Computed values

formula, system, functional, remark, result
a-Al2O3 (7.2 OH/nm²), "reaction BuPO3H2 → O2P(OH)Bu* + H* (by O-H scission; BuPO3H2 = butylphosphonic acid), 1.11 nm² surface unit cell", ωB97M-V//r2SCAN+rVV10, r2SCAN+rVV10 missed its lab check on barriers; one patch of a glass that a learned potential made; other bonds change too; the slab has a lower form, activation barrier (from the adsorbed state) 0.78 eV; transition-state energy (relative to the separated reactants) -1.76 eV
α-cristobalite SiO2(101) surface with a single-silanol density of 4.9 nm⁻², "reaction O-Si(nPr)(OMe)2* + H2O → O-Si(OH)(OMe)2* + C3H8 (co-reactant's ligand exchange; following O-H* + Si(nPr)(OMe)3 → O-Si(nPr)(OMe)2* + MeOH; the grafted Si is bonded to one O of the surface), surface cell area 1.63 nm²", HSE06-D3(BJ)//r2SCAN+rVV10, r2SCAN+rVV10 missed its lab check on barriers; a higher saddle may lie on the way, activation barrier (from the adsorbed state) 2.44 eV; transition-state energy (relative to the separated reactants) 1.84 eV; reverse barrier (from the adsorbed products) 3.12 eV
clean GaN(000-1)-(2×2) surface with Ga adatoms, "reaction GaCl3(g) → GaCl2* + Cl* (dissociative adsorption; GaCl2 goes to the N rest atom and Cl to the Ga adatom) at an adatom and the nearest rest atom (bare Ga and bare N), surface cell area 1.05 nm²", RPBE//r2SCAN+rVV10, r2SCAN+rVV10 missed its lab check on barriers, activation barrier (from the adsorbed state) 0.23 eV; transition-state energy (relative to the separated reactants) -2.63 eV; reverse barrier 0.54 eV
Si(110) slab with one H adsorbed on each Si atom of the top layer, "reaction B2H6 → B2H5* + H* (opening one of the surface's Si-Si bonds), 1.25 nm² surface unit cell", ωB97M-V//r2SCAN+rVV10, r2SCAN+rVV10 missed its lab check on barriers, activation barrier (from the adsorbed state) 3.01 eV; transition-state energy (relative to the separated reactants) 2.78 eV
F-terminated Si0.5Ge0.5(100)-(2×1) surface with one F per dimer atom, "etch step (*Ge)2GeF2 → the surface without it + GeF2(g) (GeF2 leaving; once the site has reacted with 1 F2), surface unit cell of 1.22 nm²", HSE06-D3(BJ)//r2SCAN+rVV10, r2SCAN+rVV10 missed its lab check on barriers; one random arrangement of the alloy, "activation barrier 1.56 eV; reverse barrier (from an intermediate) 0.63 eV; overall barrier (largest rise from any state to a later one, desorption included) 2.26 eV"
"a-Si3N4 (NH2 areal density = 4.3 nm⁻², NH areal density = 4.3 nm⁻²)", "etch step (*N)3SiF + H2O(g) → (*N)2SiF(OH) + *NH (H2O breaking the Si-N back bond), Si site with initial bond lengths Si-F 1.61 Å and Si-N 1.74, 1.74, 1.75 Å, breaking the 1.74 Å bond, 1.16 nm² cell", rev-vdW-DF2//r2SCAN+rVV10, "r2SCAN+rVV10 missed its lab check on barriers; a lower path may exist; its edge-sharing tetrahedra may be unusually reactive; one patch of a glass that a learned potential made; one site of one small amorphous model; the surface is metastable, as it has a lower form", activation barrier (from the adsorbed state) 2.07 eV; transition-state energy (relative to the separated reactants) 1.50 eV; reverse barrier 2.13 eV
pristine anatase TiO2(101), "etch step Cl2(g) → Cl (on 1 O) + Cl (on 1 Ti) (Cl2 breaking its Cl-Cl bond), surface unit cell of 1.16 nm²", rev-vdW-DF2//r2SCAN+rVV10, not checked against measurements, activation barrier (from the adsorbed state) 0.79 eV; transition-state energy (relative to the separated reactants) 0.43 eV; reverse barrier 0.40 eV; overall barrier (largest rise from any state to a later one) 0.79 eV
otherwise H-covered Ge(001)-(2×1) with an in-plane strain of −1.5%, "reaction Cl* + H* → HCl(g) (recombinative desorption) at the two atoms of one dimer (Ge-Cl and Ge-H), surface cell area 2.48 nm²", HSE06-D3(BJ)//r2SCAN+rVV10, r2SCAN+rVV10 missed its lab check on barriers, "activation barrier 1.77 eV; reverse barrier (from the adsorbed products) 0.03 eV; overall barrier (largest rise from any state to a later one, desorption included) 2.08 eV"